With r²SCAN+rVV10, we obtain for a Ni adatom on Ru(0001) a minimum adatom–Ru distance in the ground-state adsorption geometry of 2.37 Å, an adatom z coordinate at its ground-state site, with the clean surface's topmost atom at z = 0 of 1.72 Å, a Bader charge at the lowest-energy site of 0.03 e, a magnitude of the adatom's Hirshfeld magnetic moment (spin only) at the lowest-energy site of 0.53 Bohr magnetons and an energy in the hcp hollow less that in the fcc hollow of -0.218 eV.